EuGe2-type calcium disilicide, Si-site In (In(Si)), substitution level 1/18; DFT (PBE); density of states within about 0.4 eV of the Fermi level 0.188 states/eV per atom
C1 Ge1 Si1 Sn1 [R3m]; TPSS; density of states within about 0.4 eV of the Fermi level 0.060 states/eV per atom
Mo1 Nb1 S6 W1 [P1]; PW91 (remark: doubtful); density of states within about 0.4 eV of the Fermi level 0.323 states/eV per atom
Ga4 N3 P1 [P3m1]; DFT (PBE); density of states within about 0.4 eV of the Fermi level 0.057 states/eV per atom
Pt3 S2 Se6 Sn1 [P3m1]; GFN1-xTB (tight binding); density of states within about 0.4 eV of the Fermi level 0.207 states/eV per atom
SbNbTe4 [P2/m]; DFT (PBE); density of states within about 0.4 eV of the Fermi level 0.479 states/eV per atom
Co1 Ni1 Si4 [R-3m], neutral Si on the Ni site (Si(Ni)), calculated in a cell of 24 atoms; DFT-LDA; density of states within about 0.4 eV of the Fermi level 0.278 states/eV per atom
ordered Hf₀.₅Zr₀.₅N [P-3m1], neutral N vacancy (V(N)) (next to 3 Hf and 3 Zr), calculated in a cell of 32 atoms; DFT (PBEsol); density of states within about 0.4 eV of the Fermi level 0.302 states/eV per atom
Nb3B2 [P4/mbm], P substituting for B, 1 in 12; DFT-LDA; density of states within about 0.4 eV of the Fermi level 0.297 states/eV per atom
ordered Hf₀.₂₅Zr₀.₅Ti₀.₂₅N [Pmm2]; DFT-LDA; density of states within about 0.4 eV of the Fermi level 0.374 states/eV per atom
Pd4 Y3 [R-3], neutral Y on the Pd site (Y(Pd)) (site 2 of 3), calculated in a cell of 28 atoms; BLYP; density of states within about 0.4 eV of the Fermi level 0.593 states/eV per atom
titanium(IV) telluride, Ti-site Sb (Sb(Ti)) in a sheet, doped with 25% antimony; DFT (PBEsol); density of states within about 0.4 eV of the Fermi level 0.476 states/eV per atom
N6 Ti5 Zr1 [P-3m1], N-site B (B(N)) (site 3 of 3), doped with 16.7% boron; DFT (PBE); density of states within about 0.4 eV of the Fermi level 0.438 states/eV per atom
Co1 Fe2 Ni2 [Cm], Fe-site Mn (Mn(Fe)) (next to 2 Co, 4 Fe and 6 Ni), doped with 16.7% manganese; DFT (PBE) (remark: doubtful: the average over energy may be far from the value at the Fermi level itself, and can even change the other way); density of states within about 0.4 eV of the Fermi level 1.100 states/eV per atom
FeNbSe4 [P-6m2], Co substituting for Fe, 1 in 4; rev-vdW-DF2; density of states within about 0.4 eV of the Fermi level 0.691 states/eV per atom; spin polarisation near the Fermi level -14.83 %; net spin moment of the cell 4.78 μB; largest spin moment on one atom 1.599 μB
Re1 S4 Sn1 [P-6m2], S-site Se (Se(S)) (next to 3 Re), substitution level 1/16; PBE+D3(BJ); density of states within about 0.4 eV of the Fermi level 0.349 states/eV per atom